DFT results

## In3P2As in Cm
DFT (r2SCAN) results
ΔE<sub>f</sub>: -0.38 eV per atom

## Ir2CoNi in C2/m, +1.5% uniaxial strain along [100], other dimensions held
DFT (PBEsol) results
lowest zone-center optical phonon frequency (negative if imaginary): 102.5 cm⁻¹

## rhombohedral ordered Ge<sub>0.375</sub>Si<sub>0.625</sub> in R3m, +0.8% uniaxial strain along [0001]
GFN1-xTB (tight binding) results
lowest zone-center optical phonon frequency (negative if imaginary): 52.44 cm⁻¹

## triclinic ordered Mg<sub>0.5</sub>Hg<sub>0.5</sub>SnAs<sub>1.5</sub>P<sub>0.5</sub> in P1, +2.25% biaxial strain in the (001) plane
vdW-DF2 results
strain energy per atom: 4.829 meV atom⁻¹
average of the two in-plane principal stresses (tension taken as positive): 1.109 GPa

## orthorhombic C<sub>4</sub>TaV<sub>2</sub>W in Pmm2
DFT (r2SCAN) results
mass per unit volume: 10.78 g/cm^3
mean nearest-neighbour distance: 2.102 angstrom
lattice parameter a: 3.037 angstrom
cell length b: 4.305 angstrom
c lattice constant: 6.063 angstrom
⟨d<sub>NN</sub>⟩ (W site, 6-fold coordination): 2.166 angstrom

## tetragonal IrNiRu in I4mm
DFT (PBEsol) results
bulk modulus B<sub>0</sub>: 305 GPa

## monoclinic ordered CuAlSe<sub>0.5</sub>S<sub>0.5</sub>Te in C2
hybrid DFT (HSE06) results
calculated band gap: 1.80 eV

## hexagonal B<sub>2</sub>Rh<sub>3</sub>Sc in P6/mmm, +4.5% shear strain between [0001] and [1-100]
hybrid DFT (HSE06) results
lowest zone-center optical phonon frequency (negative if imaginary): -30.38 cm⁻¹